First-principles data

Mo2Rh12SnGe in No. 139
functional: optB86b-vdW
remark: doubtful: it includes the strain energy of another functional's geometry
ΔHf: -0.3 eV/atom

Ta3V2C5 in C2/m
functional: r²SCAN
ΔHf: -0.7 eV/atom

Hf6C3O2 in No. 12
functional: DFT-LDA
remark: doubtful: it includes the strain energy of another functional's geometry
ΔHf: -1.7 eV/atom

Ba2Al in No. 12
functional: HSE
remark: doubtful: it includes the strain energy of another functional's geometry
ΔHf: -0.1 eV/atom

SrY2F8 in No. 12
functional: PET-MAD-S 1.6 (machine-learned potential)
ΔHf: -4.4 eV/atom

RbNbCl6 in No. 148
functional: PET-OMAD-S (machine-learned potential)
ΔHf: -1.5 eV/atom

YZr2Zn9 in No. 166
functional: rev-vdW-DF2
remark: doubtful: it includes the strain energy of another functional's geometry
ΔHf: -0.3 eV/atom

Nb4GaSb2 in No. 140
functional: r²SCAN
ΔHf: -0.4 eV/atom

PdNb2S4Se2 in No. 12, ultrathin sheet, 1 layer
functional: vdW-DF3-opt2
ΔHf: -0.8 eV/atom

VSn2Se6 in No. 148, ultrathin sheet, 1 layer
functional: r2SCAN+D3(BJ)
remark: not the ground state; doubtful
ΔHf: -0.4 eV/atom

Cs2AgNbS4 in No. 70
functional: PET-OMat-S (machine-learned potential)
ΔHf: -1.1 eV/atom

ScMo2Al4 in No. 139
functional: MACE-MPA-0 (machine-learned potential)
ΔHf: -0.4 eV/atom